[rev-vdW-DF2] NaSnBr3 [P1]: atomic volume = 31.7 A^3/atom
[GGA-PBEsol] ZrPt2In5 [I4/mmm], at the lattice parameters of ZrNi2In5: mean distance to the closest neighbouring atom = 2.796 Å, mean distance d_avg of the 12 nearest atoms from the Pt site = 2.873 Å
[HSE12] Ga4Si2TeSe [I-4], at 4 GPa: calculated min. direct gap = 1.710 eV
[DSH] C5H10CdN4O4S2 [P212121], under 6 GPa pressure: calculated min. direct gap = 6.651 eV
[rVV10] C12H10Br2ZnN2O4 [P-1], at the lattice parameters of C12H10Cl2ZnN2O4: electron effective mass m* = 2.81 mₑ
[GGA-PBEsol] NiAg4 [Immm]: calculated band gap Eg = 0.00 eV
[evGW@r2SCAN] AlBrI2 [P-1], under 4 GPa pressure: calculated band gap Eg = 4.86 eV
[GGA-PBEsol] TaNi4 [I4/m]: formation energy from the elements = -0.27 eV per atom
[r2SCAN meta-GGA] Ga2Sb2Te5Se [P1]: atomic volume = 34.5 A^3/atom
[vdW-DF2] Cr2Se3 [P-31c], +3% biaxial strain in the (0001) plane: magnetic moment per atom = 1.20 μB/atom
[HSE06 hybrid DFT] HgSb2SeSCl2 [Cm], ε_biax = -2% in the (100) plane: length of lattice vector a = 15.56 Å, length of lattice vector b = 3.844 Å, cell length c = 7.545 Å, crystallographic density Dx = 4.864 g/cm3, mean distance to the closest neighbouring atom = 2.735 Å, minimum distance from Hg to its nearest neighbors = 3.476 Å
[MACE-MPA-0 (machine-learned potential)] CoAu2SnIn [P3m1] (remark: without LO-TO splitting): ω_max(Γ) = 181 cm^-1
[GGA-PBEsol] PbHg3SeTe3 [Pmm2] (remark: without LO-TO splitting): ω_max(Γ) = 143 cm^-1
[GGA-PBEsol] Ir3RuO8 [Immm]: formation energy from the elements = -0.95 eV per atom
[HSE06 hybrid DFT] AlCrRh4Ga2 [P4/mmm], under 12 GPa pressure: magnetic moment per atom = 0.00 μB/atom
[SevenNet-0 (machine-learned potential)] PdNi5 [P-62m]: atomic volume = 11.6 A^3/atom
[PBEsol+DMFT] Fe2PtNi3 [R-3m]: maximum dynamically screened moment of a d shell in the paramagnetic state = 2.407 μB, largest unscreened (instantaneous) d-shell local moment = 2.691 μB
[r2SCAN meta-GGA] Fe4Co2PdNi [Amm2] (remark: doubtful: it relaxed to a cell whose proportions differ from the given one's by over 8%): atomic volume = 12.1 A^3/atom
[HSE06 hybrid DFT] Li3Nb2S11 [C2/c]: calculated min. direct gap = 1.977 eV, hole effective mass (harmonic mean over directions) = 1.372 mₑ
[r2SCAN meta-GGA] Na2ScCrSe4 [P2/m], parallel (FM) spin order: calculated band gap Eg = 0.82 eV
[vdW-DF2] Mo3GaC2 [P63/mmc]: DOS within ~0.4 eV of EF = 0.696 states/eV per atom
[HSE06 hybrid DFT] Sr4HgPb2 [R-3m]: calculated min. direct gap = 0.506 eV
[SOGGA] Ru7Mo3 [P-6m2]: DOS within ~0.2 eV of EF = 0.932 states/eV per atom
[PET-OMat-S (machine-learned potential)] BaAg2Pd [Cmcm]: K0 = 33 GPa
[GGA-PBEsol] In4S2SeTe3 [Imm2]: DOS within ~0.2 eV of EF = 0.351 states/eV per atom
[GGA-PBEsol] Pt5Zn [P4/mmm]: K0 = 257 GPa
[r2SCAN+D3(BJ)] C5N4 [R3c], ε_biax = +1% in the (11-20) plane: calculated band gap Eg = 6.15 eV
[BEEF-vdW] MoOF4 [C2/c]: calculated min. direct gap = 3.772 eV
[HSE06 hybrid DFT] Hf2Sn2C3O [R-3m], under 15 GPa pressure: C33 = 407.3 GPa, C44 = 65.23 GPa, Poisson's ratio (Hill) = 0.305, polycrystalline longitudinal sound velocity = 6.054 km/s, isotropic aggregate VS = 3.208 km/s, Debye temperature ΘD from the average sound velocity = 463.6 K
[AM05] CsTlRuF6 [F-43m]: magnetic moment per atom = 0.22 μB/atom
[MS2] Li5PS [P4/mmm]: formation energy from the elements = -1.02 eV per atom
[HSE12] Ca2Pd2Ag [C2/c]: DOS within ~0.2 eV of EF = 0.261 states/eV per atom